Simulation summary

HSE06 at r²SCAN's lattice gives N on O's site next to a vacancy of O in α-Al2O3 in R-3c (charge -1, C1 symmetry) an average N–Al bond length over 4 bonds to the defect N of 1.856 angstrom.